formula & space group & case & experiment & functional & remark & mean electron mass [m_e] \\
\hline
NaYbO2 & R-3m & - & - & mBJ & - & 0.48 \\
ordered In0.2Al0.8P0.8As0.2 & I-4 & - & - & v2-sregTM & doubtful & 0.34 \\
CCl3F3Pb & C2/m & - & - & r2SCAN+rVV10+SOC & - & 1.66 \\
C10H24As2O4 & C2/m & - & - & r2SCAN+D3(BJ) & doubtful & 1.61 \\
RbPbI3 & R-3c & - & - & LDA & doubtful: the result may have an error that comes from the set-up or the analysis & 0.26 \\
beta-tridymite SiO2 & P63/mmc & - & SiO2 (amorphous): electron mass = 0.5 m_e (film, tunnelling effective mass, thermally grown thin oxide, Fowler-Nordheim tunnelling) & r2SCAN & - & 0.60 \\
Cs2AuH5 & I4mm & -3% biaxial (001) strain at constant perpendicular cell length & - & HSE03 & - & 0.70 \\
ordered Sn0.5GeSi1.5N4 & Cc & - & - & LAK & - & 0.37 \\
C4H8N2O2Se & P-1 & - & - & r2SCAN+D3(BJ)-ATM & doubtful & 3.74 \\
Ge4H11NO2Te & Pmn21 & - & - & rVV10 & - & 1.17 \\
C6HCl2N3O6 & C2 & pressure: 1.5 GPa & - & r2SCAN+D3(BJ) & doubtful & 4.63 \\
LiAg2InCl6 & R3 & on the lattice of LiAg2BiCl6 & - & WC & - & 0.43 \\
GeSe2 & I-42d & pressure: 2 GPa & - & PBEsol & doubtful: it relaxed to a cell whose proportions differ from the given one's by over 8% & 0.38 \\
YScGa2N4 & I-4m2 & - & - & LMBJ & doubtful & 0.58 \\
fcc Ar & Fm-3m & at 8 GPa & Ar (solid, Fm-3m) at ambient pressure: electron mass = 0.45 m_e (from Wannier series of methyl iodide impurity, impurity absorption spectra) & HSE06+D3 & - & 0.45 \\
NiAs-type BaO & - & - & BaO (phase not stated): electron mass = 0.86 m_e (500 to 700 K, polaron, Hall mobility) & r2SCAN+SOC & - & 0.56 \\
In2Al2STe3 & P3m1 & +2% biaxial strain in the (0001) plane & - & HSE06+D3 & - & 0.20 \\
Sc3Y2Ga2N7 & R3m & pressure: 6 GPa & - & r2SCAN & - & 0.39 \\
KClF6 & R-3m & biaxial ε_∥ = +1.6%, (11-20) plane & - & SCAN & doubtful & 2.09 \\
C2HgN2Se2 & P2_1/c & under uniaxial strain of -2% in the [010] direction & - & r2SCAN+D3(BJ) & - & 1.03 \\
As2S2Se & R3m & - & - & HSE06+D3(BJ) & - & 0.23 \\
Sn3Pt2S7Se3 & P3m1 & - & - & v2-sregTM & - & 0.54 \\
ScBiO3 & Cc & under uniaxial strain of +0.75% in the [001] direction & - & PBEsol & - & 0.52 \\
BaCu2O2 & I4_1/amd & - & - & r2SCAN & - & 0.37 \\